Simulation summary

Crystal	Symmetry	Case	Theory	Remark	Result
the gas-phase dissociative ionization e⁻ + ZnEt(CF3) → ZnEt + CF3⁺ + 2 e⁻	-	-	ωB97M-V//ωB97X-D3(BJ)	not checked against measurements	thermodynamic threshold energy at 0 K 12.15 eV
Zn-doped wurtzite Al$_{0.75}$Sc$_{0.25}$N with 18.8% cation substitution and compensating N vacancies on 6.25% of N sites	-	relaxed lattice parameters and positions (zero stress), one Al$_{27}$Sc$_{12}$Zn$_{9}$N$_{45}$ SQS, no configurational averaging	r2SCAN	the same calculation in r2SCAN+rVV10 missed its lab check	electromechanical coupling factor kt² 16.3 %
gas-phase reaction GaMe2Br → GaMe2 + Br	-	-	PBE0-D3(BJ)	not checked against measurements	BDE at 298 K 396.3 kJ mol⁻¹; entropy of reaction at 298 K and 1 bar 131 J/(mol K)
bare NiSi(010), in the setting Pnma, whose b is the shortest axis	-	Br atom (bonded to Si; one of 3 alike) of intact adsorbed SiBr4, coverage 0.89 per nm²	r2SCAN ΔSCF on r2SCAN+rVV10 geometries	not checked against measurements; the thin slab distorts; the surface is metastable, as it has a lower form; at best metastable, as a reacted form is lower; a charge-transfer final state, so the main line may lie higher	BE(Br 3d5/2) + Φ(adsorbate-free surface) − BE(Br 3d5/2, Br bonded to Si in SiBr$_{4}$ gas) -1.20 eV; final-state component ΔE$_{final}$ of the Br 3d5/2 shift from Br bonded to Si in SiBr$_{4}$ gas, after addition of the work function of the surface without adsorbate -1.93 eV
germanium diffusion along the Σ5 (210)[001] symmetric tilt grain boundary in fcc copper	-	-	RPBE	the same calculation in r2SCAN missed its lab check	ΔE for moving the solute from its most stable bulk Cu site to the segregation site (negative = downhill) -0.35 eV
silicon-I	-	nitrogen–antimony complex (N$_{i}$–Sb$_{Si}$), defect charge of +2	r2SCAN	such values missed their lab check; one k-point can split like atoms by about 0.3 eV; the frozen core may make Si's shifts 10 to 20% too large	initial-state Si 2p core-level binding energy shift relative to the pristine crystal for an atom 1.2 Å from the defect center 1.60 eV; initial-state Si 2p core-level binding energy shift relative to the pristine crystal for an atom 2.1 Å from the defect center 1.69 eV; mean initial-state Si 2p binding energy shift of 2 atoms at 3.1 Å from the defect centre, relative to the pristine crystal 0.49 eV; initial-state Si 2p core-level binding energy shift relative to the pristine crystal for an atom 3.4 Å from the defect center 0.62 eV; initial-state Si 2p core-level binding energy shift relative to the pristine crystal for an atom 3.5 Å from the defect center 0.62 eV; mean initial-state Si 2p binding energy shift of 2 atoms at 3.6 Å from the defect centre, relative to the pristine crystal 0.86 eV
an adlayer of AlCl on Al-terminated RuAl(100)	-	1.07 nm² cell	rev-vdW-DF2	not checked against measurements	average adsorption energy per adsorbate at a coverage of 9.3 nm⁻² (negative if bound) -1.82 eV
reaction IrCp(CO)2* → Ir(cyclo[CCHCHCHCH])(CO)2* + H* on Ir(211)	-	-	harmonic transition-state theory on r2SCAN+rVV10//rev-vdW-DF2	the same calculation in rev-vdW-DF2 missed its lab check on barriers; it probably has a faster way to split	log10 of the reverse rate constant in s⁻¹ at 300 °C, per site at unit coverages -0.5; log10 of the reaction probability per gas-surface collision at 300 °C 0.0
electron-impact dissociative attachment of OsI3 gas forming OsI2 and I⁻	-	-	CCSD(T)//ωB97X-D3(BJ)	not checked against measurements	thermodynamic threshold energy at 0 K -0.91 eV
dipolar dissociation (DD) channel e⁻ + AlCl(OSiH$_{3}$) → [SiH$_{3}$O]⁻ + [AlCl]⁺ + e⁻ (gas phase)	-	-	CCSD(T)//ωB97X-D3(BJ)	not checked against measurements	thermodynamic threshold energy at 0 K 9.73 eV
Mo$_{2}$N (dimolybdenum nitride)	I4$_{1}$/amd	at the r2SCAN equilibrium geometry	LAK	the lattice has imaginary phonons at 295 K in one or more functionals	product of bulk resistivity and electron mean free path for current along a, with constant mean free path 8.04 ×10⁻¹⁶ Ω m²; ρλ along the c axis at constant λ 8.93 ×10⁻¹⁶ Ω m²; resistivity-mean free path product ρλ in the constant-λ approximation (from the orientationally averaged conductivity) 8.32 ×10⁻¹⁶ Ω m²
isolated system of one neutral neon atom and one neutral niobium atom	-	vs. E$_{cm}$, classical scattering on the repulsive part of V(r), lowest state found	scalar-relativistic PBE0	not checked against measurements	momentum-transfer cross section at 100 eV 3.09 Å²; momentum-transfer cross section at 300 eV 1.77 Å²; momentum-transfer cross section at 1000 eV 0.899 Å²; momentum-transfer cross section at 3000 eV 0.413 Å²
magnesium-doped HfO$_{2}$, monoclinic P21/c polymorph, 9.38% cation-site substitution, 4.69% of O sites vacant as compensation	-	relaxed lattice parameters and positions (zero stress), one Hf$_{29}$Mg$_{3}$O$_{61}$ SQS, no configurational averaging	LDA	not checked against measurements	one third of the trace of the optical dielectric tensor 4.75
HfSiO$_{4}$ (hafnium orthosilicate)	I4$_{1}$/amd	hafnium vacancy (V$_{Hf}$), net magnetization 1 μB (q = -1), 0 μB (q = -2)	HISS	one charge is never the lowest (negative U); such values missed their lab check	emission FWHM at 0 K for electron capture in charge state -1 0.66 eV
a-InGaZnO$_{4}$ (low density, 5.24 g/cc)	-	O atom (bonded to 2 In and 1 Ga; 3.00 Å from the defect) at interstitial H (charge -1; as H on metal; nearest metals Zn at 1.6 Å, Zn at 2.6 Å, Ga at 2.7 Å, Zn at 3.1 Å and In at 3.1 Å)	r2SCAN	such values missed their lab check; a learned potential made the glass; usually not the lowest form at this charge	¹⁷O quadrupole coupling C_Q (eQV_zz/h) 5.50 MHz; EFG asymmetry parameter η 0.41
the gas-phase dissociation W(CO)4(PF3)⁻ → W(CO)4 + PF3⁻	-	-	ωB97M-V//ωB97X-D3(BJ)	not checked against measurements	dissociation energy at 0 K 4.38 eV
gas-phase reaction ZrCp2Me2 + NH3 → ZrCp2Me(NH2) + CH4	-	-	transition-state theory on r2SCAN-D4//PBE0-D3(BJ)	not checked against measurements; the barrier from the reactants' complex may be much higher	log10 of the pseudo-first-order rate coefficient (s⁻¹) at 200 °C under 100 Pa of the co-reactant -5.0; log10 of the pseudo-first-order rate coefficient (s⁻¹) at 300 °C under 100 Pa of the co-reactant -3.8; log10 of the pseudo-first-order rate coefficient (s⁻¹) at 400 °C under 100 Pa of the co-reactant -3.0
gaseous N,N'-dimethylacetamidine (HMe-amd)	-	N atom (bonded to H and 2 C), isolated molecule	r2SCAN+rVV10	-	bonded N–H distance 1.00 Å; distance from N to its nearest bonded C neighbour 1.37 Å; max. N-C bond distance 1.45 Å
P21/c ZrO$_{2}$ co-doped with 12.5% Al and 6.25% Ti on the cation sublattice, charge-compensated by vacancies on 3.12% of O sites	-	relaxed lattice parameters and positions (zero stress), one Zr$_{26}$Al$_{4}$Ti$_{2}$O$_{62}$ SQS, no configurational averaging	r2SCAN+rVV10	-	ECN of O 3.1; mean bond length at O sites 2.075 Å
amorphous indium zinc oxide with an atomic In:Zn ratio of 1:1	-	O atom (bonded to 3 In and 1 Zn; 3.53 Å from the defect) at an O vacancy (charge 0; the missing O was bonded to 4 In; nearest metals In at 1.7 Å, In at 2.2 Å, In at 2.3 Å, In at 2.6 Å and Zn at 3.1 Å)	HSE06 on r2SCAN geometries	such values missed their lab check; a learned potential made the glass; includes a lasting rearrangement of the glass	¹⁷O quadrupole coupling C_Q (eQV_zz/h) -2.31 MHz
La–Gd co-doped polar o-phase Hf$_{0.5}$Zr$_{0.5}$O$_{2}$ (Pca2_1) with La on 3.12% and Gd on 3.12% of cation sites, compensated by vacancies on 1.56% of O sites	-	relaxed lattice parameters and positions (zero stress), one Hf$_{15}$Zr$_{15}$LaGdO$_{63}$ SQS, no configurational averaging	r2SCAN+rVV10	not checked against measurements	K$_{VRH}$ 206 GPa; Hill-averaged shear modulus 105 GPa
aqueous reaction in which HF breaks the Ge-Ge bond of the Ge model cluster GeH(GeH$_{3}$)F-GeH$_{3}$	-	3 additional explicit H₂O, etchant at 1 mol L⁻¹, associative reaction path	LC-ωPBE-D3(BJ)/SMD//B3LYP-D4	this method missed its lab check	Gibbs energy change ΔG for forming the prereaction complex from the separated reactants at 25 °C 24.7 kJ mol⁻¹; free energy of intermediate 1 (adduct) at 25 °C with respect to the separated reactants 45.3 kJ mol⁻¹; Gibbs free energy change at 25 °C from the separated reactants to the second intermediate, with the bond broken and a new group bonded to the central atom 163.5 kJ mol⁻¹; G(product complex) − G(separated reactants) at 25 °C 16.2 kJ mol⁻¹
CH$_{3}$NCH on Hf/N-terminated HfN(100)	-	-	optB88-vdW//rev-vdW-DF2	the same calculation in rev-vdW-DF2 missed its lab check; the program warned about an electronic state	reaction energy to form it from the gases CH$_{4}$, NH$_{3}$ and H$_{2}$ 1.43 eV
bare CoSi2(111), ending in a Si-Co-Si trilayer	-	O atom (bonded to C, and to Si of the surface; one of 2 alike) of intact adsorbed CO2, coverage 0.91 per nm²	RPBE ΔSCF on r2SCAN+rVV10 geometries	its lab check passed, but had no case like this	binding energy E$_{b}$ of the oxygen 1s level with respect to the Fermi energy after calibration to one experimental line 531.60 eV
amorphous indium zinc oxide with an atomic In:Zn ratio of 1:2	-	In atom (bonded to 6 O; 3.99 Å from the defect) at interstitial H (charge -1; as H on metal; nearest metals In at 1.9 Å, In at 1.9 Å, In at 3.1 Å, Zn at 3.1 Å and Zn at 3.2 Å)	HSE06 on r2SCAN geometries	such values missed their lab check, which had only other elements; a learned potential made the glass; usually not the lowest form at this charge	¹¹⁵In quadrupolar coupling constant C_Q 344 MHz
substitutional fluorine impurity (F_O) in an amorphous oxide of Ga and Zn in the atomic ratio 2:1	-	on a threefold-coordinated O site with Ga neighbors at 1.84, 1.86 and 1.89 Å in the pristine host	r2SCAN	a learned potential made the glass; not checked against measurements; one site in one model; includes a lasting rearrangement of the glass	E$_{c}$ − ε(+/-) -0.55 eV
polar orthorhombic (Pca21) Hf$_{0.5}$Zr$_{0.5}$O$_{2}$ with Ga on 6.25% of the cation sites and compensating vacancies on 1.56% of the O sites	-	film orientation (111), biaxial strain -1%, one Hf$_{15}$Zr$_{15}$Ga$_{2}$O$_{63}$ SQS, switching path: uniform, via tetragonal	LDA	not checked against measurements; the tetragonal structure is distorted	transition-state energy for polarization switching, relative to the initial polar state 43.9 meV per formula unit; total energy change on polarization reversal with the dopant configuration frozen 35.4 meV per formula unit; P$_{sp}$ (half the switching charge along c) 48.5 μC/cm²
SiMe3Cl adsorbed on a free monolayer of MoS2	-	non-dissociative adsorption, θ = 0.72 nm⁻²	r2SCAN+rVV10	-	net atoms-in-molecules (Bader) charge on the adsorbate 0.00 e; vacuum level shift upon adsorption -0.29 eV
surface-bound Al(CH$_{3}$) on the (0001) facet of cobalt	-	lateral cell area: 0.85 nm²	rev-vdW-DF2	the surface itself rearranges; at best metastable in rev-vdW-DF2; a forced packing, past saturation	WF at 12.9 per nm² 3.89 eV; average Bader charge per adsorbate at a coverage of 12.9 nm⁻² 0.81 e
amorphous 5:1:3 indium-gallium-zinc oxide	-	O atom (bonded to 2 In and 2 Zn; 3.19 Å from the defect) at an O vacancy holding two H (charge 0; as two H on metals; the missing O was bonded to 3 In and 1 Ga; nearest metals Ga at 1.9 Å, In at 2.3 Å, In at 2.3 Å, In at 2.4 Å and In at 3.5 Å)	r2SCAN	such values missed their lab check; a learned potential made the glass	¹⁷O quadrupole coupling C_Q (eQV_zz/h) -2.98 MHz; EFG asymmetry parameter η 0.15
4H-silicon carbide	P6$_{3}$mc	oxygen–arsenic complex (O$_{i}$–As$_{Si}$), 4H polytype, charge +1, on the Si site with 4 C at 1.88 to 1.89 Å and the C site with 4 Si at 1.88 to 1.90 Å, atom: C with 1 O at 1.38 Å, 2 Si at 1.85 to 1.89 Å and 1 As at 1.89 Å, 1.4 Å from the defect	r2SCAN ΔSCF	such values missed their lab check	C 1s core-level shift relative to the same site in the perfect crystal 2.21 eV; ΔE$_{B}$(C 1s) relative to the perfect-crystal C site average 2.19 eV; C 1s BE shift due to initial-state effects, relative to the same lattice site in the pristine bulk 2.12 eV; ΔE$_{B}$(C 1s) due to final-state effects (vs. the same site in the pristine host) 0.09 eV
fluorinated α-Al$_{2}$O$_{3}$(0001) with 10.2 F/nm²	-	reaction Al(hfac)2* + F* → Al vacancy + AlF(hfac)2(g) at a top Al atom (originally bonded to 3 F and 3 O), on a reconstructed surface, cell area 1.37 nm²	r2SCAN+rVV10	not checked against measurements; a state may be metastable; the starting site has a lower form; the surface has many rebuilt forms, and lower ones may exist	desorption energy (E$_{des}$) of the etch product 4.83 eV